{"compound": "Si", "space_group": "Fd-3m", "system": "under (111)[11-2] shear, all other stress components relaxed", "method": "r2SCAN", "remark": "not checked against measurements", "shear strain (engineering) at peak stress [%]": 35}
{"compound": "TiN", "space_group": "Fm-3m", "system": "under (110)[1-10] shear, all other stress components relaxed", "method": "r2SCAN", "remark": "not checked against measurements; in r2SCAN an instability sets in before the peak", "shear strain (engineering) at peak stress [%]": 21}
{"compound": "MoSi2", "space_group": "I4/mmm", "system": "C11b, [100](013) shear, all other σij = 0", "method": "r2SCAN", "remark": "not checked against measurements", "shear strain (engineering) at peak stress [%]": 20}
{"compound": "RuAl", "space_group": "Pm-3m", "system": "under (112)[-1-11] shear, all other stress components relaxed", "method": "r2SCAN", "remark": "not checked against measurements; in r2SCAN an instability sets in before the peak", "shear strain (engineering) at peak stress [%]": 24.5}
{"compound": "BAs", "space_group": "F-43m", "system": "under (111)[-1-12] shear, all other stress components relaxed", "method": "RPBE", "remark": "not checked against measurements", "shear strain (engineering) at peak stress [%]": 24.5}
{"compound": "Ir", "space_group": "Fm-3m", "system": "under (111)[11-2] shear, all other stress components relaxed", "method": "PBEsol", "remark": "not checked against measurements; in r2SCAN an instability sets in before the peak", "shear strain (engineering) at peak stress [%]": 15.3}
{"compound": "ZrB2", "space_group": "P6/mmm", "system": "AlB2-type crystal, [2-1-10] shear loading on (0001), cell otherwise free to relax", "method": "r2SCAN", "remark": "not checked against measurements; in r2SCAN an instability sets in before the peak", "shear strain (engineering) at peak stress [%]": 28}
{"compound": "Al2O3", "space_group": "R-3c", "system": "corundum phase, relaxed shear deformation on the (0001) plane in the [2-1-10] direction", "method": "RPBE", "remark": "not checked against measurements", "shear strain (engineering) at peak stress [%]": 16.1}